DFT results

* MgZnO2 in R-3m, (11-20) surface, 4.6 Å film: PBE+D3(BJ) work function 4.24 eV
* zinc telluride in No. 181, Te-site Bi (Bi_Te), sublattice concentration 1/12: BLYP calculated maximum gap around the Fermi energy 0.263 eV, calculated gap between the highest occupied and lowest unoccupied levels 0.000 eV; vs experimental value: undoped ZnTe (F-43m): band gap 2.28 eV (298 K)
* MnZn in Pm-3m, (110) surface, 8.3 Å film: GGA-PBEsol electronic density of states near the Fermi level (within about 0.2 eV) 0.930 states/eV per atom, spin polarization around the Fermi energy -60.20 %, largest local magnetic moment (spin contribution) 3.270 Bohr magnetons
* ordered Mg0.4Cd0.2Hg0.4S in No. 119: PBE+D3 CBM effective mass 0.15 m_0
* tetragonal Al2SbBi in P-4m2, tetragonal, neutral Al on the Bi site, simulation box of 32 atoms: LDA average outward relaxation of the first-neighbor shell around the defect -0.152 Å, largest displacement of a host atom 0.163 Å
* ordered W0.5Mo0.5N in No. 194: PET-OMat-S (machine-learned potential) lowest q = 0 optical phonon frequency ν_opt (minus sign if imaginary) 76.29 1/cm
* rock-salt ScN in Fm-3m, Ti substituting for Sc, 6.25% Ti: GGA-PBE a 4.496 Å, avg. dopant–NN distance (6 neighbors) 2.175 Å, lattice volume change on a per-atom basis -1.422 %
* ordered Zn0.5Cd0.5S0.75Se0.25 in No. 8: optB88-vdW E_form -0.80 eV per atom
* CsCuCl2Br in No. 63, (100) slab, 7.2 Å thick film: GGA-PBEsol work function 5.45 eV
* Y3Sc2AlN6 in No. 156, Sc-site Pb (Pb_Sc) (site 2 of 2), sublattice concentration 1/6: GGA-PBE a 3.326 Å, lattice constant c 16.10 Å, avg. dopant–NN distance (6 neighbors) 2.461 Å, lattice volume change on a per-atom basis 1.953 %
* nisbite (nickel diantimonide): MS2 electronic density of states near the Fermi level (within about 0.4 eV) 0.429 states/eV per atom
* alpha-Al2O3 in R-3c, (0001) surface, 4.4 Å film: PBE0@PBE ionization potential 7.30 eV